DFT results

| Formula | Space group | Case | Functional | Result | experiment |
|---|---|---|---|---|---|
| Gd2Fe2I (gadolinium iron iodide) | P63/mmc | - | r²SCAN | computed band gap 0.00 eV | - |
| Zr9Ta7N24 (zirconium tantalum nitride) | R-3 | - | r²SCAN | modulus of elasticity in shear 112 GPa; Young modulus 293 GPa | - |
| Ga4Zn11HgS16Cl4 | P-4 | - | HSE | computed band gap 2.74 eV | - |
| Mn6TiO8 (manganese titanium oxide) | Fm-3m | ion: Cu, by: interstitial, directions: 1 | HSE06 (on a learned potential's structures, which DFT didn't relax again where its forces were small, with any size correction from that potential's own relaxations, and in HSE06's lattice) | HSE06 migration barrier of interstitial Cu along the lowest-energy path 3.59 eV | - |
| Ag12RhWO16P2 | F23 | - | r²SCAN | E_f -0.92 eV atom⁻¹ | - |
| Sb2SeO14S2 | R-3 | - | r2SCAN+rVV10 | E_f -1.17 eV atom⁻¹ | - |
| Ba4Te3 | R-3m | - | r²SCAN | bulk modulus 22 GPa | - |
| LaCuOS (lanthanum copper oxysulfide) | P4/nmm | - | r²SCAN | calculated density 6.17 g/cc; energy relative to competing phases -22 meV atom⁻¹; cohesive energy per atom 5.67 eV atom⁻¹ | density 6.14 g/cm³ (measured density) |
| Ca4IrO6 (calcium iridium oxide) | R-3c | - | r²SCAN | calculated density 5.32 g/cc; energy relative to competing phases 30 meV atom⁻¹; cohesive energy per atom 5.55 eV atom⁻¹ | - |
| Sn2GeWSe5 | Pc | - | HSE06+D3 | computed band gap 1.25 eV | - |
| La-Pt compound La3Pt2 | R-3 | (10-11) face | RPBE | nitrogen adsorption energy calculated with the RPBE functional -2.08 eV | - |
| Sr2BeAs2 (strontium beryllium arsenide) | Ibam | (130) face | r2SCAN+rVV10 | surface energy per unit area 0.79 J/m² | - |